Simulation summary

Within r2SCAN+rVV10, BaNbVO$_{6}$ in Pmc2$_{1}$, orthorhombic is found to have a net magnetic moment μ of 0.0 μ_B/atom.

The (012) face of Ca$_{3}$WO$_{6}$ in Pc, monoclinic was studied in r2SCAN+U, where its surface energy γ equals 1.1 J m⁻².

Ir2Si3S3 in R-3 was studied in r2SCAN+rVV10, where its bulk elastic modulus equals 152 GPa.

SrMg$_{2}$Si$_{2}$O$_{7}$ in Cmcm, orthorhombic was studied in DFT-HSE06, where its calculated E$_{g}$^dir equals 6.22 eV.

Within r2SCAN+U, BaZnMoF$_{7}$ in P2$_{1}$/c, monoclinic (remark: the magnetic order is undecided) is found to have a net magnetic moment μ of 0.0 μ_B/atom.

Within DFT-HSE06, BeThO$_{3}$ in Pm$\bar{3}$m, cubic is found to have an E$_{form}$ of -3.2 eV/atom.

Within G₀W₀@r2SCAN (with r2SCAN's spin-orbit coupling added), Zr$_{3}$SnO$_{8}$ in P2, monoclinic is found to have a calculated E$_{g}$^dir (G0W0+SOC) of 5.82 eV and a lowest direct bandgap relative to the fundamental bandgap (one-shot GW with spin-orbit interaction) of 0.11 eV.

Cs2NaBiCl6 in Fm-3m was studied in r2SCAN+rVV10, where its crystallographic density D$_{x}$ equals 3.78 g/cc, its E$_{hull}$ (compound itself excluded from the hull) equals -12 meV/atom and its cohesive energy E$_{c}$ equals 3.25 eV/atom.

Within DFT-r2SCAN, the (107) surface of PtAu4 in I4/mmm is found to have an electron work function of 5.3 eV.

NbVTe2Cl6O2F8 in Pm was studied in r2SCAN+rVV10, where its crystallographic density D$_{x}$ equals 3.64 g/cc, its E$_{hull}$ (compound itself excluded from the hull) equals 28 meV/atom and its cohesive energy E$_{c}$ equals 3.97 eV/atom.

Tl$_{2}$CdO$_{2}$ in P$\bar{3}$m1, trigonal was studied in r2SCAN+rVV10, where its crystallographic density D$_{x}$ equals 10.00 g/cc, its E$_{hull}$ (compound itself excluded from the hull) equals 6 meV/atom and its cohesive energy E$_{c}$ equals 3.27 eV/atom.

Within DFT-r2SCAN, RhIr$_{4}$ in I4/m, tetragonal is found to have a net magnetic moment μ of 0.0 μ_B/atom.

Within DFT-r2SCAN, Ta$_{2}$WB$_{2}$ in P4/mbm, tetragonal is found to have an atomic volume of 12 Å3/atom.

Within r2SCAN+rVV10, Y3InSe6 in Cmc21 is found to have a r2SCAN-BTE phonon thermal conductivity at room temperature, maximised over all directions of 2.50 W m⁻¹ K⁻¹.

Within DFT-r2SCAN, D03 Ta3W in Fm-3m is found to have an atomic volume of 17 Å3/atom.

Within DFT-r2SCAN, the (100) face of HfPd$_{2}$Au$_{3}$ in C2/m, monoclinic is found to have a surface energy γ of 1.2 J m⁻².